| Formula | Symmetry | Case | lab value | Theory | Remark | Result |
|---|---|---|---|---|---|---|
| Mo4Cu | P-1 | - | - | PBEsol+DMFT | - | largest lasting moment of a d shell in the paramagnet 0.095 μB; largest instantaneous moment of a d shell 1.758 μB; mass enhancement of the quasiparticles 1.111 |
| fcc metallic silver | - | -1.5% isotropic strain within the (111) plane | unstrained Ag (Fm-3m): plasma energy = 9 eV (approximate, Drude plasma energy), plasma energy = 9.01 eV, plasma energy = 9 eV | LAK | - | density of states within about 0.2 eV of the Fermi level 0.271 states/eV per atom; mean Fermi velocity 14.49 10⁵ m/s; Drude plasma energy (mean over directions) 9.025 eV; Drude plasma energy (in the basal plane) 9.063 eV; Drude plasma energy (along c) 8.948 eV; resistivity times mean free path, ρλ (mean over directions) 9.006 10⁻¹⁶ Ω m² |
| Ti2HfSb | P4/mmm | lattice parameters set to Ti2NbSb values | - | MS-PBEl | - | density of states within about 0.2 eV of the Fermi level 1.092 states/eV per atom; mean Fermi velocity 2.530 10⁵ m/s |
| TaIr5 | C2/m | - | - | MACE-MPA-0 (machine-learned potential) | - | bulk modulus 372 GPa |
| V2Co3 | I4/mmm | - | - | PET-OMat-S (machine-learned potential) | - | shear modulus (Hill average) 62.57 GPa; Young's modulus (Hill average) 169.3 GPa; elastic constant C11 312.8 GPa; elastic constant C12 89.55 GPa; elastic constant C13 163.2 GPa; elastic constant C33 271.9 GPa |
| ZnInGa | P4/nmm | - | - | r2SCAN | without LO-TO splitting | highest zone-center phonon frequency 168 cm-1 |
| MgLaScCd | F-43m | +1% uniaxial strain parallel to [100] | - | r2SCAN | - | calculated band gap 0.00 eV |
| chalcostibite CuSbS2 | Pnma | -1.2% biaxial strain in the (100) plane | CuSbS2 (Pnma): optical gap = 1.5 eV (surface oxidised to antimony oxide, optical measurements) | HSE06 | - | calculated band gap 1.58 eV |
| silver zinc iodide | P-42m | - | - | optB88-vdW | - | hole mass (harmonic mean over directions) 0.561 m_e; shear modulus (Hill average) 4.95 GPa; Young's modulus (Hill average) 13.54 GPa; elastic constant C11 22.06 GPa; elastic constant C12 11.40 GPa |
| diindium trisulfide | C2/m | +1% isotropic strain within the (001) plane | - | PET-OMat-S+D3(BJ) (machine-learned potential) | - | energy relative to the unstrained cell 1.430 meV/atom; mean in-plane stress, positive in tension 0.982 GPa |
| Ti3Al3Si2C4 | P-3m1 | - | - | PET-OMat-S (machine-learned potential) | - | bulk modulus 150 GPa |
| Hg2Mg2Se3Te | P-4m2 | - | - | PBEsol | without LO-TO splitting | highest zone-center phonon frequency 286 cm-1 |
| calcium dihydride | Fm-3m | - | - | PBEsol | without LO-TO splitting | highest zone-center phonon frequency 938 cm-1 |
| CsKRbBiF6 | R3 | - | - | PBEsol | - | mean electron effective mass 1.80 m_e |
| AgCuZnGeTe4 | I-4 | - | - | HSE12s | doubtful | calculated smallest direct gap 0.532 eV |
| Na5LiO6 | Cm | - | - | PBEsol | doubtful | hole mass (harmonic mean over directions) 3.980 m_e |
| Mg2ScTi3C2Sn2 | Fmmm | - | - | HSE06 | - | calculated band gap 0.00 eV |
| BeInAlSe4 | I-4 | - | - | PBEsol | - | lowest optical phonon at the zone centre (negative if imaginary) 77.75 cm⁻¹; mean electronic relative permittivity 7.186; mean lattice thermal conductivity at 300 K 6.778 W/(m K); lattice thermal conductivity across the c axis at 300 K 6.760 W/(m K); lattice thermal conductivity along the c axis at 300 K 6.815 W/(m K); mean lattice thermal conductivity at 300 K with a single isotope of each element 6.939 W/(m K) |
| NaLiS | F-43m | - | - | HSE06 | - | volume 19.5 Å³/atom |
| Mo4AlSnC2 | P-6m2 | - | - | r2SCAN | - | density of states within about 0.2 eV of the Fermi level 0.666 states/eV per atom |
| AgPd2Sn | P4mm | - | - | HSE06 | doubtful: the cell is unstable against strain in DFT | elastic constant C11 108.2 GPa; elastic constant C12 118.9 GPa; elastic constant C13 97.47 GPa; elastic constant C33 181.3 GPa; elastic constant C44 23.67 GPa |
| ScPOTeSe2 | P1 | - | - | SevenNet-l3i5 (machine-learned potential) | - | volume 27.7 Å³/atom |
| Hf3TiGe2 | Fmm2 | - | - | PBEsol | - | longitudinal speed of sound in a polycrystal 4.926 km/s; transverse speed of sound in a polycrystal 2.957 km/s; elastic Debye temperature 370.9 K |
| MgCd3ZnTe5 | R3m | - | - | r2SCAN0 | - | calculated smallest direct gap 2.725 eV |
| Zr3Ir2AgAl3 | P-62m | - | - | TM | - | volume 17.5 Å³/atom |
| LiCuH | P4/mmm | - | - | LDA (VWN) | - | density of states within about 0.2 eV of the Fermi level 0.232 states/eV per atom; mean Fermi velocity 8.244 10⁵ m/s |
| GaAl3As3Sb | Amm2 | - | - | LDA | - | volume 23.8 Å³/atom |
| Ag3NbS4 | P-43m | - | - | vdW-DF | - | volume 29.1 Å³/atom |
| CaMgW2O8 | I-4 | - | - | LDA | - | static dielectric constant 18.3 |
| InSnSb | P3m1 | -0.75% uniaxial strain parallel to [0001] | - | OFR2 | - | density of states within about 0.2 eV of the Fermi level 0.396 states/eV per atom; energy relative to the unstrained cell -0.273 meV/atom; uniaxial stress, positive in tension -0.327 GPa |
| ScInN2 | Cmmm | - | - | PET-OMAD-S (machine-learned potential) | - | bulk modulus 181 GPa |
| Sc2HfGa5 | I4mm | - | - | HSE06 | - | density of states within about 0.2 eV of the Fermi level 0.288 states/eV per atom |